Calculated properties

amorphous InGaZnO4 cooled from the melt at 270 K/ps, O atom (of a hydroxyl; neighbours Ga at 1.95 Å (which has 4 O), In at 2.29 Å (6 O); H at 0.974 Å; 0.97 Å from the defect) at interstitial H (charge -1; as a hydroxyl; nearest metals Ga at 2.4 Å, In at 2.5 Å, Zn at 2.6 Å, In at 2.7 Å and Zn at 2.7 Å); HSE06 on r²SCAN geometries (remark: such values missed their lab check; a learned potential made the glass; it may ionize in a larger cell; metals trap two of the electrons, and in HSE06 such forms are almost never as stable as charge +1; includes a lasting rearrangement of the glass); nuclear quadrupole coupling constant C_Q of ¹⁷O: -5.84 MHz; EFG asymmetry parameter η: 0.61
amorphous SiO2 with a surface Si-CH3 density of 4.1 nm⁻², etch step (*O)3Si(CH3) + HF(g) → (*O)2SiF(CH3) + *OH (HF breaking the Si-O back bond), at the Si that starts bonded to O at 1.62, O at 1.64, O at 1.67 and C at 1.85 Å, whose 1.62 Å bond breaks, 1.45 nm² cell; r²SCAN+rVV10 (remark: not checked against measurements; may include the release of crowding strain; one patch of a glass that a learned potential made; one site of one small amorphous model); ΔE_rxn from isolated reactants to product: -0.21 eV
unsupported 6-cation-layer HfO2 (001) slab cleaved from the tetragonal P42/nmc phase, indexed on a 3.6 × 3.6 × 5.2 Å cell, with 2 × (O replaced by NH) on each face per 25 Å² cell; LDA on r²SCAN+rVV10 geometries (remark: not checked against measurements; it may have no barrier to the lower form; sensitive to the arrangement of H; only metastable); magnitude of the vacuum-level offset between the two faces: 0.00 eV
silicon-I, substitutional Rh atom (Rh_Si), charge +1; HSE (remark: from a small supercell, whose images affect the defect strongly); Rh-Si bond length (4 nearest Si atoms): 2.33 Å; spring constant along the Rh–Si axis for each of the 4 nearest Si atoms: 8.0 eV/Å²
stepped Ru(10-15) with one Ru atom at a depth of 3.9 Å replaced by O, O relaxes off the site; RPBE on rescaled rev-vdW-DF2 geometries (remark: the same calculation in rev-vdW-DF2 missed its lab check on pure metals); incorporation energy of O in place of Ru (vs. gaseous H2O less H2 for O, crystalline Ru for the removed atom): 3.93 eV
rearranged form of amorphous Si3N4 with NH2 and NH, one impact of a neutral 25 eV Ar atom, incident along the normal, aimed at a point 0.1 Å from the highest Si atom, on a line that passes 0.60 Å from H 0.7 Å above the top and 0.66 Å from N at the top, slab at 0 K, depths below the host's highest atom, negative above it; r²SCAN molecular dynamics (remark: the total energy wasn't well conserved; one trajectory, not a mean; a learned potential made the glass); lattice kinetic energy of the slab at time 215.2 fs: 7.04 eV; lattice kinetic energy of the slab at time 337.1 fs: 7.07 eV